{"formula": "CH3C(CH3)NH* on Mo(321)", "xc": "optB88-vdW//rev-vdW-DF2", "remark": "the same calculation in rev-vdW-DF2 missed its lab check on binding energies", "adsorption free energy in the harmonic approximation at 200 °C and 10 Pa [eV]": -1.03, "adsorption free energy in the harmonic approximation at 300 °C and 10 Pa [eV]": -0.75, "adsorption free energy in the harmonic approximation at 400 °C and 10 Pa [eV]": -0.48}